Simulation summary

TASK run on interstitial O near the interface of monoclinic HfO2(001) on amorphous SiO2, 0.1 Å into the amorphous SiO2 from interface 2, bonded to 2 Si at charge 0, bonded to 2 Si at charge -2 (remark: one site in one model; includes a wider rearrangement of the stack; the defect moves or rebonds away from this site; its depth differs with its charge; the same calculation in HSE06 missed its lab check) finished: effective correlation energy U (negative for negative-U behavior), charge state -1 = -1.45 eV
HISS run on Ga vacancy point defect near the junction of GaN(0001) and Al0.5Ga0.5N lattice-coherent with it in the plane, 3.6 Å into the GaN from interface 1 (Ga-face (0001) GaN against Al0.5Ga0.5N), site bonded to 4 N (remark: one site in one model; the same calculation in HSE06 missed its lab check) finished: effective correlation energy U (negative for negative-U behavior), charge state -1 = 0.46 eV, effective correlation energy U (negative for negative-U behavior), charge state -2 = 0.42 eV
HSE run on interstitial O near the interface of amorphous HfO2 on amorphous InGaZnO4, 0.0 Å into the amorphous HfO2 from interface 1, bonded to 2 O at charge +2, bonded to 1 Ga + 1 Hf + 1 Zn at charge -2 (remark: one site in one model; includes a wider rearrangement of the stack; the defect moves or rebonds away from this site; its depth differs with its charge; this method missed its lab check) finished: effective correlation energy U (negative for negative-U behavior), charge state +1 = 0.28 eV
HISS run on oxygen vacancy close to the interface between SiO2 and the polar faces of 4H-SiC (model 3), depth 3.2 Å in a-SiO2 from interface 1, on Si-face 4H-SiC (0001), site with 2 Si bonds (remark: one site in one model; the same calculation in HSE06 missed its lab check) finished: effective correlation energy U (negative for negative-U behavior), charge state +1 = -1.46 eV, effective correlation energy U (negative for negative-U behavior), charge state 0 = 6.48 eV, effective correlation energy U (negative for negative-U behavior), charge state -1 = -1.97 eV
r²SCAN run on As vacancy near the Al2O3/cation-terminated In0.5Ga0.5As(001) interface, depth 4.9 Å into In0.5Ga0.5As from interface 1 (top cation-terminated In0.5Ga0.5As(001)/Al2O3 interface), bonded to 2 Ga and 2 In (remark: one site in one model; includes a wider rearrangement of the stack; not converged with the cell's size; the same calculation in HSE06 missed its lab check) finished: effective correlation energy U (negative for negative-U behavior), charge state +2 = -0.48 eV, effective correlation energy U (negative for negative-U behavior), charge state +1 = 1.27 eV, effective correlation energy U (negative for negative-U behavior), charge state 0 = -0.09 eV, effective correlation energy U (negative for negative-U behavior), charge state -1 = 0.42 eV
TASK run on As_Ga close to the Al2O3–GaAs(001) interface, GaAs As-terminated, 8.1 Å from interface 2 on the GaAs side, lower As-terminated GaAs (001) abutting Al2O3, 4×As coordination (remark: one site in one model; the same calculation in HSE06 missed its lab check) finished: effective correlation energy U (negative for negative-U behavior), charge state +1 = 0.40 eV
TASK run on V_Si defect in the near-interface region of SiO2-on-Si0.75Ge0.25(001) with Si0.75Ge0.25 pseudomorphically strained to Si, 7.8 Å deep in Si0.75Ge0.25 from interface 1, site coordinated by 1 Ge and 3 Si (remark: one site in one model; the same calculation in HSE06 missed its lab check) finished: effective correlation energy U (negative for negative-U behavior), charge state +1 = 0.28 eV, effective correlation energy U (negative for negative-U behavior), charge state 0 = 0.55 eV, effective correlation energy U (negative for negative-U behavior), charge state -1 = 0.31 eV
TASK run on a regular Si atom (as a self-trapping site) near the interface of SiO2 on Si3N4, 5.4 Å into the amorphous Si3N4 from interface 1, at a site bonded to 4 N (remark: one site in one model; the carrier is trapped on other atoms nearby; not converged with the cell's size; the same calculation in HSE06 missed its lab check) finished: effective correlation energy U (negative for negative-U behavior), charge state -1 = 0.85 eV